DFT results

* a regular C-C bond with added 2 H near the interface of SiO2 on the polar faces of 4H-SiC (model 4), 1.1 Å into the 4H-SiC from interface 1, the Si face, (0001), of 4H-SiC against SiO2: TASK (remark: one site in one model; one charge is only metastable; the defect moves or rebonds away from this site; the same calculation in HSE06 missed its lab check) ε(+2/0) − E_VBM, 4H-SiC -0.16 eV, ε(+1/0) − E_VBM, 4H-SiC -0.85 eV, ε(0/-1) − E_VBM, 4H-SiC 4.08 eV, ε(0/-2) − E_VBM, 4H-SiC 3.16 eV